DFT results

[r2SCAN+rVV10] clean Si(100)-p(2×2) with buckled dimers, surface Si atom (bonded to 3 Si, and to C of the adsorbate; 0.4 Å below the adsorbate-free surface's top heavy atom) beside intact adsorbed Pt(MeCp)Me3, surface coverage 0.85 nm⁻² (remark: partly dissociated, with a bond stretched by over 18%; at best metastable, as a reacted form is lower): shortest Si–Si bond length = 2.35 angstrom, d_max(Si–Si) = 2.42 angstrom, Si–C bond length to the adsorbate = 1.94 angstrom